DFT results

compound  space group  method  result
HfCu2Si2  P-3m1  DFT (r2SCAN)  mean atomic volume 15.9 A^3/atom
orthorhombic CeTaC2  Pnma  DFT (r2SCAN)  shear modulus of elasticity 111 GPa; Young's modulus (Y) 279 GPa
rhombohedral La3Cu3Sb4  R-3m  r2SCAN+rVV10  magnetic moment 0.00 μB/atom
tetragonal Ta9S  P4/nmm  r2SCAN+D4  shear modulus of elasticity 64 GPa; Young's modulus (Y) 163 GPa